DFT results

PBEsol run on AgSnInSe3 in No. 63 finished: bulk elastic modulus = 38 GPa
PBEsol run on Be6Mn8Si6O24SeS in No. 195 (remark: not the ground state) finished: bulk elastic modulus = 123 GPa
PBEsol run on Ca2BiSbO6 in R-3 finished: bulk elastic modulus = 125 GPa
PET-OMAD-S (machine-learned potential) run on V4ZnGeC2 in No. 187 finished: bulk elastic modulus = 166 GPa
PBEsol run on ordered InP0.2As0.6Sb0.2 in No. 44 finished: bulk elastic modulus = 54 GPa
PBEsol run on Mo8Rh4Al3Ni in No. 139 finished: bulk elastic modulus = 239 GPa
MEAM (force field) run on Fe2CoNi4 in No. 160 finished: bulk elastic modulus = 190 GPa
PBEsol run on Ti7Ni3 in No. 186 finished: bulk elastic modulus = 139 GPa
MACE-MPA-0 (machine-learned potential) run on CuNi3V4O14 in No. 1 finished: bulk elastic modulus = 51 GPa
SevenNet-0 (machine-learned potential) run on Ag2ZnSiS2Te2 in Fmm2 finished: bulk elastic modulus = 44 GPa
PET-OMat-S (machine-learned potential) run on CsPbInCl6 in No. 149 finished: bulk elastic modulus = 12 GPa
MACE-MPA-0 (machine-learned potential) run on La2Mn2CGe2 in No. 12 finished: bulk elastic modulus = 69 GPa